Computed values

formula; case; functional; IAO atomic charge at the Al centre [e]; intrinsic atomic orbital (IAO) charge of the departing antimony [e]
the third transition state in the aqueous cleavage of the Al-Sb bond of Al(OH)2(H2O)-SbH2 (a cluster model of AlSb) by HF; "3 further explicit waters, etchant at 1 mol/L, a path on which the metal first binds the new group; at this point: H transfer"; ωB97M-V/SMD//B3LYP-D4; 1.63; -0.22